[r²SCAN] F-doped Σ3 (112)[11̄0] symmetric tilt grain boundary of fcc Cu, solute on a boundary-plane Cu site, areal density one per 0.63 nm² (remark: this method missed its lab check): impurity segregation energy with respect to the substitutional position in bulk Cu (negative = attractive) = -0.47 eV